Simulation summary

We ran GGA-PBEsol on the (100) facet of GaAl (space group Cmmm, No. 65) (18.2-Å-thick slab) and found that its E_surf is 0.81 J m-2.